Calculated properties

[r2SCAN] hexagonal C2 Ta1 W1 in P-6m2, no. 187: density of states N(E) averaged over approximately E_F ± 0.2 eV = 0.416 states/eV per atom
[vdW-DF2] Ni2Ge3O8 in C2/m, (110) surface, 9.8 Å film: maximum local spin moment = 1.614 μ_B
[PET-MAD-S 1.6 (machine-learned potential)] hexagonal Al3 Mg3 Zn1 in P63/m, no. 176: lowest optical-branch frequency at the BZ center (negative for an imaginary mode) = 85.51 cm⁻¹
[r²SCAN+rVV10] rhombohedral C1 Cr1 N1 Nb1 in R3m, no. 160, tin substitutional on niobium, sublattice concentration 1/7: density of states N(E) averaged over approximately E_F ± 0.4 eV = 0.196 states/eV per atom, spin polarisation in the vicinity of the Fermi level = -47.56 %, total spin moment m_s of the cell = 15 μ_B, maximum local spin moment = 2.377 μ_B
[PET-MAD-S 1.6 (machine-learned potential)] tetragonal Mg14 Sc1 Y1 in P4/mmm, no. 123: bulk modulus K = 35 GPa
[PBEsol] tetragonal Pt9 Sc1 Sn2 in P4/mmm, no. 123, neutral scandium on the tin site, supercell size: 24 atoms, reference: pure elements: defect formation enthalpy ΔH_f = -2.6 eV
[HSE06] CaMo6Te6 in P-6, neutral Te interstitial, 26-atom cell (remark: doubtful: a hybrid seldom loses a moment, so this one has probably kept a false state from its start): calculated gap between the highest occupied and lowest unoccupied levels = 0.000 eV, total spin moment m_s of the cell = 0.001 μ_B, maximum local spin moment = 0.734 μ_B
[PBEsol] tetragonal Al4 Cr1(001) surface in I4/m, no. 87, thickness t = 10.3 Å (remark: doubtful): surface formation energy = 1.8 J/m2
[HSE06] rhombohedral Al3 As2 In1 Sb2(11-20) surface in R3m, no. 160, thickness t = 10.6 Å: surface formation energy = 0.6 J/m2
[r2SCAN] trigonal C3 Ta4 V2 in P3m1, no. 156: a-axis length = 3.050 Å, unit-cell parameter c = 14.37 Å
[r2SCAN] double perovskite LiLa2NbO6: atomic volume = 13 Å^3/atom
[PBEsol+D3(BJ)] orthorhombic Ba1 Br3 Rb1(100) surface in Pmmn, no. 59, thickness t = 12.2 Å: IP = 5.0 eV
[r2SCAN] tetragonal Mg2 Pd9 Ta1 in P4/mmm, no. 123: a-axis length = 3.928 Å, unit-cell parameter c = 11.84 Å
[PET-MAD-S 1.6 (machine-learned potential)] hexagonal Cu6 Mg1 Zn6(10-11) surface in P6/mmm, no. 191, thickness t = 11.4 Å: surface formation energy = 1.4 J/m2
[HISS] tetragonal Pd2 Y1 Zn4(100) surface in P42/mnm, no. 136, thickness t = 7.3 Å: E_vac − E_F = 4.0 eV
[PBEsol] monoclinic Mo2 V5(100) surface in C2/m, no. 12, thickness t = 13.4 Å: surface formation energy = 3.2 J/m2